[HSE06] hexagonal La₂O₃ in P3̄m1, F_O–V_O, charge -1, spin 1, on the O site with 6 La at a mean 2.73 Å and the O site with 4 La at a mean 2.39 Å, about Cs symmetry, nucleus: La with 6 O at 2.31 to 2.75 Å and 1 F at 2.93 Å, 3.71 Å from the atom with the most spin (remark: hardly checked against measurements for such a metal; the orbital term is left out, and may be large; the isotropic part lacks core polarization): isotropic HFCC for lanthanum-139 = 95.6 MHz, lanthanum-139 axial hyperfine parameter b (with A∥ = a + 2b) = 10.3 MHz